Calculated properties

Formula	Symmetry	Functional	Remark	Energy of formation [eV per atom]
Ga5N4P	#44	r²SCAN+SOC	doubtful: it includes the strain energy of another functional's geometry	-0.48